C12H10ClFN2O2 (P-1); r²SCAN with spin–orbit coupling; valence spin splitting: 0.00 meV; valence spin splitting coefficient α: 0.00 eV Å; conduction spin splitting: 0.00 meV; conduction spin splitting coefficient α: 0.00 eV Å